amorphous phase of In-Ga-Zn-O with 3:1:2 cation stoichiometry, Ga atom (bonded to 5 O; to 4 O without the defect; 3.38 Å from the defect) at interstitial H (charge -1; as H on metal; nearest metals Zn at 1.7 Å, In at 1.9 Å, Ga at 2.4 Å, Zn at 3.2 Å and In at 3.3 Å) by HSE06 on r2SCAN geometries (remark: such values missed their lab check; a learned potential made the glass; usually not the lowest form at this charge) → quadrupole coupling C_Q of ⁷¹Ga 15.5 MHz
TaBr5 adsorbed on α-cristobalite SiO2(101) with 4.9 single silanols per nm², coverage 0.61 per nm², intact by r2SCAN+rVV10 → deformation energy of the surface 0.18 eV, deformation energy of the adsorbate 0.37 eV, interaction energy of the deformed adsorbate and surface -1.66 eV, nonlocal dispersion term of the adsorption energy -0.50 eV, zero-point energy change on adsorption 0.01 eV, highest harmonic wavenumber of the adsorbate 269 cm-1
amorphous phase of In-Ga-Zn-O with 2:1:1 cation stoichiometry, O atom (bonded to 3 In and 1 Zn; to 2 In and 2 Zn without the defect; 2.60 Å from the defect) at interstitial H (charge +1; as a hydroxyl; nearest metals Zn at 2.4 Å, In at 2.6 Å, Zn at 2.6 Å, Ga at 2.7 Å and In at 2.8 Å) by r²SCAN (remark: such values missed their lab check; a learned potential made the glass; includes a lasting rearrangement of the glass; the sign means little, as η is near 1) → quadrupole coupling C_Q of ¹⁷O -2.81 MHz, field-gradient asymmetry η 0.93
pristine Ir(111), Cl atom (bonded to Si, and to Ir of the surface; Cl-Si 2.18 Å, Cl-surface Ir 2.49 Å) of intact adsorbed SiHCl3, coverage 0.98 per nm² by RPBE ΔSCF on r2SCAN+rVV10 geometries (remark: not checked against measurements; partly dissociated, with a bond stretched by over 18%; at best metastable, as a reacted form is lower) → core-level Cl 2p3/2 binding-energy shift (relative to Cl bonded to Si in gaseous SiHCl3, after adding the adsorbate-free surface's work function) -2.19 eV
β-silicon nitride, nitrogen antisite on the silicon site, net spin 1 μB at charge 0 and 0 μB at charge -1, in a metastable form at charge -1 by r2SCAN + one-dimensional multiphonon theory with HSE06 coupling (remark: from an extrapolated curve; other routes probably dominate; depends on where the coupling is taken; such values missed their lab check badly, and real capture can be far faster) → direct multiphonon capture cross-section at 300 K (hole capture at charge -1) 1.2e-16 cm²
one H2 molecule on free-standing monolayer h-BN with a divacancy, in its physisorption well by r2SCAN+rVV10 (remark: the molecule can also react with the sheet) → distance of its centre of mass from the sheet's mid-plane 2.82 Å, lateral distance of its centre of mass from the defect's centre 0.22 Å, acute angle between the molecule's axis and the sheet's normal 33 degrees, Bader charge of the molecule 0.00 e, shortest distance from the molecule's H to the sheet's N 2.89 Å, shortest distance from the molecule's H to the sheet's B 3.32 Å
amorphous phase of In-Ga-Zn-O with 5:1:6 cation stoichiometry, Zn atom (bonded to 4 O; 3.38 Å from the defect) at an O vacancy holding one H (charge +1; as H on metal; the missing O was bonded to 1 In and 3 Zn; nearest metals Zn at 1.8 Å, In at 2.1 Å, Zn at 2.4 Å, Zn at 2.4 Å and In at 3.6 Å) by r²SCAN (remark: such values missed their lab check; a learned potential made the glass) → quadrupole coupling C_Q of ⁶⁷Zn 13.1 MHz, field-gradient asymmetry η 0.64
reaction Ni(acac)2* → Ni(CH3C(O)CC(CH3)O)(acac)* + H* on Al/Ni-terminated NiAl(110) precovered with 21.9 Ni per nm², 1.64 nm² cell, acac: acetylacetonate by r2SCAN+rVV10//rev-vdW-DF2 (remark: the same calculation in rev-vdW-DF2 missed its lab check on clean surfaces' barriers; the surface itself rearranges; may include the slab's own magnetism; the program warned about an electronic state) → energy of the transition state relative to the gas-phase reactant -2.40 eV
Sn(NH$_{2}$)$_{3}$⁺ + Cl + 2e⁻ channel in electron ionization of gaseous SnCl(NH$_{2}$)$_{3}$ by B2GP-PLYP-D3(BJ)//ωB97X-D3(BJ) (remark: not checked against measurements; a structure keeps a stray imaginary mode) → thermochemical threshold energy at 0 K 10.45 eV
Si-terminated tetragonal MoSi$_{2}$(112) with Nb substituted for one first-layer Si atom by rev-vdW-DF2 (remark: this method missed its lab check on pure metals) → substitution energy (Nb taken from solid Nb, Si returned to solid Si) 1.19 eV, segregation energy (from the like site 4.4 Å deep, negative if this site is favored) -0.36 eV
NiSi(010) surface step SiHF$_{3}$(ad) → SiHF$_{2}$(ad) + F(ad) (Ni/Si-terminated, cell edges b < a < c) by r2SCAN+rVV10//rev-vdW-DF2 (remark: the same calculation in rev-vdW-DF2 missed its lab check; the saddle has no imaginary mode on a rigid slab) → activation barrier from the adsorbed reactant 0.19 eV, energy of the transition state relative to the gas-phase reactant -0.40 eV
aqueous oxidation of the Si-H bond of Si-H at a corner of a ten-atom cage cut from silicon and capped with H, as on a (111) face (a cluster model of silicon) by peracetic acid, 3 further explicit waters, etchant at 1 mol/L, one-step oxidation by ωB97M-V/SMD//B3LYP-D4 (remark: this method missed its lab check; probably too high, as this functional overestimates saddles with a long O-O bond) → electronic energy of the transition state relative to the separated reactants (Si-O forms, H-O forms, Si-H breaks, O-O breaks and 4 H transfers) 93.9 kJ/mol
SiO2 on Si(001) under 1.5% biaxial tension, Si atom (bonded to 3 O at 1.61 to 1.63 Å and 1 Si at 2.35 Å; 0.5 Å into the Si from the interface) in a stack by r2SCAN ΔSCF on HSE06 geometries (remark: atoms' shifts narrowly missed their lab check; one small model of the interface; the frozen core made Si's shifts 12% too large in test molecules) → core-level Si 2p binding-energy shift (relative to the mean line inside the Si) 2.22 eV
Ti(OiPr)4 adsorbed on amorphous Al2O3 with 7.2 OH per nm², coverage 0.45 per nm², intact by r2SCAN+rVV10 (remark: one small patch, and a learned potential made the glass; the surface is metastable, as it has a lower form; a bond of the surface opens) → deformation energy of the surface 1.99 eV, deformation energy of the adsorbate 1.27 eV, interaction energy of the deformed adsorbate and surface -5.42 eV, nonlocal dispersion term of the adsorption energy -0.96 eV
the aqueous cleavage of the Si-O bond of Si(OH)3-OHf(OH)3 (a cluster model of a silicate of Hf) by H3PO4, 3 further explicit waters, etchant at 1 mol/L, associative path by PBE0-D3(BJ)/SMD//B3LYP-D4 (remark: this method missed its lab check; includes the metal's uptake of water; the metal may hold too few waters; forms with a further bridge, which can be much lower, were left out) → Gibbs energy of the reactant complex relative to the separated reactants (25 °C) -52.9 kJ/mol, Gibbs energy of the first transition state relative to the separated reactants (Si-O forms and H transfer, 25 °C) 8.7 kJ/mol, Gibbs energy of the intermediate relative to the separated reactants (adduct, 25 °C) -1.0 kJ/mol, Gibbs energy of the second transition state relative to the separated reactants (Si-O breaks, 25 °C) 16.6 kJ/mol, Gibbs energy of the product complex relative to the separated reactants (25 °C) -38.0 kJ/mol
the reaction H2* + F* → HF* + H* on Si-terminated C54-TiSi2(111) by rev-vdW-DF2 (remark: not checked against measurements) → reaction energy (each species adsorbed separately) 0.71 eV
SiH2Me2 adsorbed on bare Cu(111), coverage 1.14 per nm², intact by rev-vdW-DF2 (remark: the same calculation in r2SCAN+rVV10 missed its lab check) → adsorption energy (negative if bound) -0.46 eV
gas-phase ligand exchange CoCp2 + AlCl3 → CoCpCl + AlCpCl2 by PBE0-D3(BJ)//ωB97X-D3(BJ) (remark: not checked against measurements; spin-contaminated) → transition-state enthalpy at 298 K (relative to the separated reactants, doublet path, step 2 of 2) -30.0 kJ/mol
Al(MeCp)Cl adsorbed on Al/Sc-terminated Al3Sc(111) by rev-vdW-DF2 (remark: this method missed its lab check) → formation energy (against Al(s), CH4(g), HCl(g) and H2(g)) 3.79 eV
extra gallium atom in amorphous SiOₓ where x = 1.5, charge +3, mean over cells' lowest sites by r²SCAN (remark: the glass is a bond-switching model) → net spin moment 0 μB
organosilicate glass (SiCOH) with one methyl group to three Si (modelled as Si30C10O55H30), reaction Si-O + H2 → Si-H + H-O of one molecule with one Si-O bond, at one 1.61 Å bond picked as typical, with the attacked Si bonded to 4 O, and the leaving O to 2 Si at an angle of 142° to the bond by rev-vdW-DF2 on r2SCAN+rVV10 geometries (remark: not checked against measurements; the glass is a bond-switching model) → energy of the molecule beside the bond before it reacts (relative to the free gas and the empty glass) -0.11 eV
NH3 adsorbed on Al-terminated θ-CuAl2(001) by optB88-vdW//rev-vdW-DF2 (remark: the same calculation in rev-vdW-DF2 missed its lab check) → adsorption energy (negative if bound) -0.91 eV
gaseous RhO(OH)2, name: dihydroxooxorhodium by ωB97M-V//ωB97X-D3(BJ) (remark: not checked against measurements; a ground state's spin is unsure) → adiabatic ionization energy 10.15 eV, adiabatic electron affinity 2.21 eV, anion vertical detachment energy 2.45 eV
silver (Fm-3m, #225), Mo_Ag at the (111) intrinsic stacking fault by r²SCAN → magnetic moment of Mo (on the site nearest the fault plane) 2.97 μB, magnetic moment of Mo (far from the fault) 2.91 μB
HfCl$_{3}$···SiCl(OSiH$_{3}$)$_{3}$ product complex formed from HfCl$_{4}$ and Si(OSiH$_{3}$)$_{3}$ in the gas phase, doublet; second reactant: a molecular model of an E′ centre, which is a threefold Si with an unpaired electron; surface modeled: silica by PBE0-D3(BJ)//ωB97X-D3(BJ) (remark: not checked against measurements; strong spin-orbit coupling is left out) → enthalpy at 298 K relative to the separated reactants -50.3 kJ/mol
isolated slab with 3 metal-atom layers built from bulk non-polar Pbcn HfO$_{2}$ in the (101) orientation, indexed on a 4.9 × 5.7 × 5.2 Å cell, bare by one-shot HSE06 on r2SCAN+rVV10 orbitals and geometries (remark: not checked against measurements; the film left that phase as it relaxed, and what it became depends on the search) → excess energy per surface area (mean of both faces, relative to the crystal) 1.261 J/m², energy relative to the bulk monoclinic (P21/c) phase 1135.6 meV per cation
aqueous oxidation of the Si-Si bond of SiH2(SiH3)-SiH3 (a cluster model of silicon) by H2O2 with H3O⁺, 3 further explicit waters, etchant at 1 mol/L, its parts already together, one-step oxidation by LC-ωPBE-D3(BJ)/SMD//B3LYP-D4 (remark: this method missed its lab check) → Gibbs energy of the reactant complex relative to the separated reactants (25 °C) 20.3 kJ/mol, Gibbs energy of the transition state relative to the separated reactants (2 Si-O bonds form, Si-Si breaks, O-O breaks and 2 H transfers, 25 °C) 161.9 kJ/mol, Gibbs energy of the product complex relative to the separated reactants (25 °C) -464.7 kJ/mol
W(CH$_{2}$)(CH$_{3}$) adsorbed on Si-terminated t-WSi$_{2}$(112) by rev-vdW-DF2 (remark: this method missed its lab check) → formation energy (against W(s), CH4(g) and H2(g)) 1.40 eV
Si–C bond cleavage by aqueous NH$_{2}$O⁻ in the low-k organosilicate cluster model SiF$_{3}$-CH$_{3}$, 3 further explicit waters, etchant at 1 mol/L, associative path by ωB97M-V/SMD//B3LYP-D4 (remark: this method missed its lab check; the change with temperature is unreliable) → Gibbs energy barrier at 80 °C (largest rise from the reactants or any minimum reached first) 125.7 kJ/mol, log10 of the Eyring rate per bond in s⁻¹ (80 °C, 1 mol/L of etchant) -5.7
silicon (Fd-3m, #227), Si primary knock-on atom (PKA), bonded to 4 Si, 144-atom cell at 0 K, kicked about 3° off [-3-1-1], 57° from pointing at a bonded neighbour, on a line that passes 0.2 Å from the Si atom 4.5 Å ahead by r2SCAN molecular dynamics → farthest excursion of the struck atom (after a recoil of 20.6 eV) 3.82 Å, farthest excursion of the struck atom (after a recoil of 22.6 eV) 4.55 Å, farthest excursion of the struck atom (after a recoil of 24.8 eV) 4.71 Å
aqueous H$_{2}$P$_{2}$O$_{7}$²⁻ ion, singlet, protonated at phosphoryl O ×2; ligand, in any protonation state: pyrophosphate by ωB97M-V/SMD//B3LYP-D4 with 12 explicit outer waters → mean total intrinsic atomic orbital charge on the outer waters -0.43 e
hydrogen-passivated silicon (001) 2×1 surface with one buried P atom just under the reaction site, reaction H(g) + H* → H2(g) (abstraction by a radical) at a surface Si atom, 2.36 nm² cell by r2SCAN+rVV10 → zero-point correction to the adsorption energy before reaction 0.00 eV, zero-point correction to the reaction energy (from the separated reactants to the separated products) 0.06 eV